First-principles data

Formula  Symmetry  Case  Theory  Remark  Result
C-type yttria  -  Al-for-Y substitution adjacent to a Si-for-Y substitution, -1 charge state, at the Y site coordinated by 6 O (2.28 Å) and the one coordinated by 6 O (2.25–2.33 Å)  DFT (r2SCAN)  -  Bader charge on a single Y atom at 4.6 Å from the defect centre 2.19 e; Bader charge on a single Y atom at 4.7 Å from the defect centre 2.19 e; average Bader charge of 2 Y atoms 4.9 Å from the defect center 2.20 e; Bader charge on a single O atom at 5.1 Å from the defect centre -1.46 e; Bader charge on a single Y atom at 5.4 Å from the defect centre 2.20 e
an extra Y atom in fluorosilicate glass (SiOF) with 7% F  -  charge +3, mean over cells' lowest sites  DFT (r2SCAN)  the glass is a bond-switching model  Y Bader charge 2.38 e; total magnetization 0.0 μB
trimolybdenum silicide (Mo$_{3}$Si)  Pm$\bar{3}$n  Y-for-Si substitution  DFT (r2SCAN)  -  net Bader charge of yttrium 1.21 e; atomic magnetic moment of yttrium 0 μB; relaxation volume 13.4 Å3; nearest Y–Mo separation 2.84 Å
niobium metal (Nb)  Im$\bar{3}$m  vacancy-mediated Y diffusion, substituting for Nb, as a complex with a vacant Nb site  DFT (r2SCAN)  -  QTAIM charge of Y in the ground-state configuration 1.18 e; local magnetic moment on Y in the most stable configuration 0 μB; relaxation volume Ω$_{rel}$ of the lowest-energy state 0.4 Å3; shortest Y–Nb interatomic distance in the most stable configuration 2.90 Å
amorphous SiOCN with 11% H and one added Y atom  -  net charge +1, mean of per-cell minimum-energy sites  DFT (r2SCAN)  the glass is a bond-switching model  Y Bader charge 2.24 e; total magnetization 0.0 μB
single Y atom on unsupported 1H-phase WS$_{2}$ monolayer with one substitutional O at an upper-face S site  -  at the site where it settles coming from above  r2SCAN+rVV10  -  Y Bader charge 1.68 e; Hirshfeld atomic spin moment, Y 0.39 μB; total magnetization 1 μB; minimum Y–O separation 2.00 Å; minimum Y–S separation 2.68 Å; minimum Y–W separation 2.98 Å
α-Al2O3  R-3c  Ga on Al's site next to Y on Al's site, charge 0, atom: Y with 6 O at 2.07 to 2.28 Å, part of the defect  DFT (r2SCAN)  -  ground-state Bader charge of Y 2.18 e